Formula & Symmetry & Case & Method & Remark & Result \\
\hline
Al1 C1 Ta1 Ti1(11-20) surface & P-3m1 & 7.7 Å thick layer & PBE & - & mean nearest-neighbor separation 2.261 angstrom; geometric slab thickness excluding atomic radii 6.177 angstrom; smallest interatomic separation 2.015 angstrom \\
SnGe2SeTe2 & P3m1 & (11-20) surface, 6.3 Å film & PBEsol & - & mean nearest-neighbor separation 2.649 angstrom; geometric slab thickness excluding atomic radii 4.152 angstrom; smallest interatomic separation 2.559 angstrom \\
ZrAl3 & - & (100) film, about 8 Å thick, with Ag for the outermost Al & PBE & - & mean nearest-neighbor separation 2.812 angstrom; thickness between the outermost atoms 6.420 angstrom; nearest-neighbour distance from a substitution site to the rest of the slab 2.846 angstrom \\
TiAl & P-6m2 & (11-20) surface, 8.6 Å film & PBE & - & mean nearest-neighbor separation 2.738 angstrom; geometric slab thickness excluding atomic radii 7.074 angstrom; smallest interatomic separation 2.706 angstrom \\
Zn2SeTe & P3m1 & (11-20) surface, 10.3 Å film & PBEsol & - & mean nearest-neighbor separation 2.454 angstrom; geometric slab thickness excluding atomic radii 8.952 angstrom; smallest interatomic separation 2.363 angstrom \\
Bi4 S9 Sb2 & - & isolated sheet & PBEsol & - & mean nearest-neighbor separation 2.711 angstrom; thickness between the outermost atoms 6.621 angstrom; unit cell dimension a 3.945 angstrom; unit cell dimension b 20.55 angstrom; average distance between S and its 3 nearest neighbours 2.768 angstrom \\
FeAs2 & Pnnm & (010) surface, 11.7 Å film & LDA & doubtful & mean nearest-neighbor separation 2.286 angstrom; geometric slab thickness excluding atomic radii 10.57 angstrom; smallest interatomic separation 2.209 angstrom \\
Ga2 N1 P1(11-20) surface & R3m & 5.3 Å thick layer & PBE & - & mean nearest-neighbor separation 2.030 angstrom; geometric slab thickness excluding atomic radii 4.380 angstrom; smallest interatomic separation 1.881 angstrom \\